DFT results

r2SCAN+D3(BJ)-ATM predicts that a (101) slab of tetragonal Ga5VTi4 (P4/mmm, #123) (8.1 Å thin film) (remark: doubtful) has a workfunction of 4.14 eV. HSE03+SOC gives Ti8Si4CdSb11 (Imm2) a near-Fermi-level density of states (DOS, window half-width ≈ 0.4 eV) of 0.369 states/eV per atom. LDA gives a neutral H interstitial in CaZrN2 (R-3m) (28-atom cell) a calculated maximum gap around the Fermi energy of 0.402 eV and a calculated HOMO-LUMO gap of 0.000 eV. AM05 predicts that monoclinic HfY2CaAs4 (P2/m, #10) has a near-Fermi-level density of states (DOS, window half-width ≈ 0.4 eV) of 0.175 states/eV per atom. r²SCAN predicts that tetragonal Al4Ga3Ba (P4/mmm, #123) has a unit-cell edge length a of 4.578 Å and a c-axis length of 8.020 Å. PBEsol gives a thin film exposing the (001) face of Sn2RuY (thickness t ≈ 11 Å (ordered-cell indices), Pb substitution at the outermost Sn sites) an avg. NN distance rNN of 2.781 Å, an out-of-plane distance between the outermost atoms of 10.61 Å and a substituent–host NN distance in the slab of 2.733 Å. r²SCAN gives Sr4Te3Se5 (P1) a ΔEf of -1.44 eV/atom. LDA predicts that monoclinic Sr3SeTeS (C2/m, #12) (remark: doubtful: it includes the strain energy of another functional's geometry) has a ΔEf of -2.00 eV/atom.